DFT results

## orthorhombic Mo2 Si4 Ta1 Ti1 (No. 25), neutral point defect v_Si (next to 2 Mo, 6 Si, 2 Ta and 2 Ti), 32-site supercell, all Δμ = 0 relative to the elemental phases
PET-OMat-S (machine-learned potential) results
formation energy: 1.87 eV